{"compound": "amorphous oxide with a metal composition of In:Ga:Zn = 1:2:1", "system": "O atom (bonded to 1 Ga and 2 Zn; 2.50 Å from the defect) at an O vacancy holding two H (charge 0; as two H on metals; the missing O was bonded to 1 In, 2 Ga and 1 Zn; nearest metals Ga at 1.8 Å, Ga at 2.1 Å, In at 2.1 Å, Zn at 2.6 Å and Zn at 3.6 Å)", "method": "r2SCAN meta-GGA", "remark": "not checked against measurements; a learned potential made the glass; with the core hole its sign may differ", "O 1s binding energy shift in the initial-state approximation, relative to the O mean in the pristine film [eV]": -0.09, "initial-state O 1s core-level shift (CLS) from the same atom's binding energy in the pristine structure [eV]": 0.28}
{"compound": "gas-phase reaction SiF2Cl2 → SiFCl2 + F", "method": "PBE0-D3(BJ)", "reaction enthalpy for bond cleavage at 298 K [kJ mol⁻¹]": 629.2, "ΔS_rxn at 298 K and 1 bar [J/(mol K)]": 153}
{"compound": "bare C54-TiSi2(001)", "system": "surface Ti atom (bonded to 8 Si, and to C of the adsorbate; level with the adsorbate-free surface's top heavy atom; one of 2 alike) beside intact adsorbed C2H4, coverage 0.64 per nm²", "method": "PBEsol ΔSCF on r2SCAN+rVV10 geometries", "remark": "its lab check passed, but had no case like this; the thin slab distorts; the surface is metastable, as it has a lower form; its calibration, in a metal, may not carry over", "Fermi-referenced Ti 2p3/2 XPS binding energy calibrated to a single measured peak [eV]": 453.72}
{"compound": "orthorhombic-phase Hf0.5Zr0.5O2 with TiN(111) top and bottom electrodes and 5.6 O atoms added per nm²", "system": "O atom (bonded to 2 Zr at 2.10 to 2.43 Å and 2 Hf at 2.13 to 2.33 Å; 4.0 Å into the orthorhombic Hf0.5Zr0.5O2 from the electrode's outer plane that the polarization points away from) in a stack", "method": "PBEsol ΔSCF on r2SCAN geometries", "remark": "atoms' shifts narrowly missed their lab check; one small model of the interface; the oxide has a head-to-head domain wall; the shift's zero is unsure by a few tenths of an eV", "O 1s binding energy shift with respect to the average peak position in orthorhombic Hf0.5Zr0.5O2 at 3–5.5 Å from the metal [eV]": -0.20, "initial-state part of the O 1s shift (relative to the mean line 3 to 5.5 Å from the metal in the orthorhombic Hf0.5Zr0.5O2) [eV]": -0.14, "final-state (screening) part of the O 1s shift (relative to the mean line 3 to 5.5 Å from the metal in the orthorhombic Hf0.5Zr0.5O2) [eV]": -0.06}
{"compound": "one N atom replacing one O atom in amorphous In-Ga-Zn oxide (In:Ga:Zn atomic ratio 2:1:3)", "system": "on the O site with neighbors In (2.05 Å), Zn (2.16 Å), In (2.28 Å) and In (2.29 Å) in the pristine host", "method": "DD-PBE0", "remark": "a learned potential made the glass; not checked against measurements, and a related check on crystals missed; a single hole may be bound too weakly; one site in one model", "(0/+) level's depth below the conduction band minimum [eV]": 0.69, "(-/0) level's depth below the conduction band minimum [eV]": 0.98, "(0/+) level relative to the valence band maximum [eV]": 2.21, "(-/0) level relative to the valence band maximum [eV]": 1.91}
{"compound": "4H-SiC", "space_group": "P63mc", "system": "As migration by the vacancy mechanism, path: the lowest for long-range travel within one plane, on Si's site, paired with a vacancy of Si, charge -2", "method": "DD-r2SCAN", "remark": "a rival form or path lies close; not checked against measurements", "ΔV_m (> 0 if the migration barrier rises under compression) [Å3]": -2.0}
{"compound": "amorphous oxide with a metal composition of In:Ga:Zn = 4:1:1", "system": "O atom (bonded to 3 In and 1 Ga at 1.86 to 2.59 Å), undefected host, quenched structure no. 4", "method": "LAK on r2SCAN geometries", "remark": "such values missed their lab check; a learned potential made the glass", "¹⁷O C_Q [MHz]": -3.04}
{"compound": "amorphous HfO2 surface bearing 6.7 OH groups per nm²", "system": "reaction O-H* + HfCl4 → O-HfCl3* + HCl at a full inhibitor layer of ethanethiol (bound by EtSH + OH* → C2H5S* + H2O; 3.3 per nm²), less one molecule per cell,, in-plane cell area 1.19 nm², pressure of the gas 10 Pa", "method": "transition-state theory on ωB97M-V//r2SCAN+rVV10", "remark": "not checked against measurements; one patch of a glass that a learned potential made; with estimated vibrations", "log10 of net reaction events per site per second at 150 °C, disregarding competing reactions": -8.2, "log10 of net reaction events per site per second at 250 °C, disregarding competing reactions": -4.1, "log10 of net reaction events per site per second at 350 °C, disregarding competing reactions": -1.4}